First-principles data

Q: What does HSE give for Sc6HfZrO12 in Pm?
A: The density of states within about 0.4 eV of the Fermi level is 0.056 states/eV per atom and the energy of mixing from Sc3ZrO6 and Sc3HfO6 in the P21/m structure is 0.169 meV/atom.

Q: What does r²SCAN give for sulfur substituting for nitrogen (SN) (site 1 of 3) in Hf3Cr2C2N3 in R3m (1-in-12 replacement)?
A: The density of states within about 0.4 eV of the Fermi level is 0.342 states/eV per atom, the spin polarisation near the Fermi level is 22.76 % and the largest spin moment on one atom is 2.484 μB.

Q: What does optB88-vdW give for platinum substituting for iridium (PtIr) (site 1 of 2) in Ir2Si in Pnma (1-in-16 replacement)?
A: The density of states within about 0.4 eV of the Fermi level is 0.507 states/eV per atom.

Q: What does r2SCAN+SOC give for mercury substituting for gallium (HgGa) (site 1 of 3) in Zr3Ga5 in Cmcm (1-in-20 replacement)?
A: The density of states within about 0.4 eV of the Fermi level is 0.368 states/eV per atom.

Q: What does HSE06+D3(BJ) give for a neutral sulfur-on-tungsten antisite (SW) in NbWMoS6 in P3m1 (36 atoms/cell)?
A: The density of states within about 0.4 eV of the Fermi level is 0.295 states/eV per atom.

Task: estimate the HSE result for Sn substituting for Zr (next to 3 C) in Zr3AlCN in P-3m1 (1 in 18).
Answer: density of states within about 0.4 eV of the Fermi level 0.311 states/eV per atom

Task: estimate the optB88-vdW result for a neutral rhodium vacancy (VRh) in Ca2Rh3As in R-3m (24 atoms/cell).
Answer: density of states within about 0.4 eV of the Fermi level 0.524 states/eV per atom

Q: What does HSE give for a neutral Si vacancy (4-fold site) in La2Ir4CuSi3 in P-4m2 (30-atom cell)?
A: The density of states within about 0.4 eV of the Fermi level is 0.325 states/eV per atom.